Computed values

RPBE//rev-vdW-DF2 gives the HI adsorbate on ruthenium (0001) with ethylbenzene preadsorbed at an areal density of 1.3 nm⁻² (1.59 nm² cell, PhEt: ethylbenzene) (remark: the same calculation in rev-vdW-DF2 missed its lab check on clean surfaces; an adsorbed state may be short-lived; the clean surface's cell may differ in width) a change in adsorbate binding energy from the clean surface (positive = weakened, negative = strengthened) of 0.16 eV.